First-principles data

Crystal, Symmetry, Case, Method, Result
tetragonal Hf₄NiGa, "I422, no. 97", -, r2SCAN, computed electronic band gap 0.0 eV
monoclinic Cs₂AuInH₆, "Cm, no. 8", -, HSE06, computed electronic band gap 4.7 eV
NiPtAl4, P4/mmm, -, SevenNet-0 (machine-learned potential), atomic volume 16 A^3/atom
BeScAlSe4, I-4, -, BEEF-vdW, Debye temperature ΘD from the average sound velocity 238.1 K
rhombohedral In₃Al₂N₄As, "R3m, no. 160", -2% biaxial strain in the (10-10) plane, HSE06, density of states N(E) averaged over approximately EF ± 0.2 eV 0.045 states/eV per atom; strain energy Es 8.748 meV per atom; mean in-plane stress σ∥ (positive = tensile) -4.593 GPa
tetragonal ordered CuIn₀.₅Ga₀.₅, "P4/mmm, no. 123", -, MACE-MPA-0 (machine-learned potential), heat of formation 0.1 eV atom⁻¹
tetragonal V₃TaRu₂, "P4/mmm, no. 123", -, WC, density of states N(E) averaged over approximately EF ± 0.2 eV 1.197 states/eV per atom
monoclinic Ag₂Al₂Se₃S, "C2, no. 5", -, PET-OMAD-S (machine-learned potential), heat of formation -0.6 eV atom⁻¹